Computed values

Formula  Space group  Case  Method  Remark  Principal ¹¹B hyperfine coupling constant of smallest magnitude [MHz]  Boron-11 HFC principal value (second largest in magnitude) [MHz]  ¹¹B hyperfine tensor eigenvalue of largest magnitude [MHz]  Core-polarization contribution to the ¹¹B isotropic hyperfine coupling constant [MHz]
h-boron nitride  P6₃/mmc, No. 194  Hᵢ-N_B, at the measured lattice, charge -2, spin 1/2, about C1 symmetry, nucleus: B with 3 N at 1.43 to 1.44 Å, 2.39 Å from the atom with the most spin  HSE06  in a test radical the isotropic part was over 25% off the all-electron value  23.6  24.1  40.6  -1.65